Computed values

formula  case  theory  remark  core-level Ge 3d5/2 binding energy (from the vacuum level of the adsorbate-free surface, calibrated to one measured line) [eV]  core-level Ge 3d5/2 binding-energy shift (relative to the substrate's own line) [eV]
pristine p(2×2)-reconstructed Ge(100) with buckled dimers  surface Ge atom (bonded to 3 Ge, and to Al of the adsorbate; 0.3 Å below the adsorbate-free surface's top heavy atom; one of 2 alike) beside the adsorbed product of the step AlCl3 → AlCl2* + Cl*, coverage 0.78 per nm²  HSE06 ΔSCF on r2SCAN+rVV10 geometries  its lab check passed, but had no case like this; a 3p hole stands in for the 3d one; the product may have lower forms  33.35  -0.47